DFT results

We ran DFT (PBE) on L12 FeCu3 [Pm-3m, #221] (remark: not the ground state; without LO-TO splitting) and found that its highest-frequency Γ mode without LO–TO splitting is 240 cm^-1.
When BiTiO3 [Pm-3m] (at 2 GPa) is calculated with DFT (PBEsol), the theoretical bandgap energy is 0.00 eV.
When zirconium molybdenum nitride (ZrMoN2) [P-6m2, #187] (+1% biaxial strain in the (0001) plane) is calculated with r2SCAN meta-GGA, the cell volume per atom is 13.0 Å³/atom.
We ran MACE-MPA-0 (machine-learned potential) on tantalum tungsten chromium phosphide (TaWCrP3) [P3m1, #156] and found that its formation energy per atom is -0.58 eV per atom.